formula; system; method; remark; shortest Cl–H distance between the molecule and an inhibitor (Cl in the molecule, H in the inhibitor) [Å]; h(Mo) of the precursor above the uppermost heavy atom of the unperturbed layer [Å]; adsorbate net charge from Bader analysis [e]
clean Cu(100) surface; "MoCl5 adsorbed on a full inhibitor layer of aniline (bound by aniline → C6H6N* + ½ H2; 3.9 per nm²), surface cell area 1.01 nm²"; r²SCAN+rVV10; "it binds more strongly between the inhibitors; the adsorbed precursor is ionized, so this holds only at about one per cell"; 2.68; 1.5; -0.60